DFT results

Crystal & Space group & System & Theory & Result \\
\hline
Ti3TaIn2 & P4/mmm & at 10 GPa & HSE & frequency of the lowest Γ-point optical mode (negative values denote imaginary frequencies) 108.3 cm⁻¹ \\
Zn6S5Te & P3m1 & - & GGA-PBEsol & B0 71 GPa \\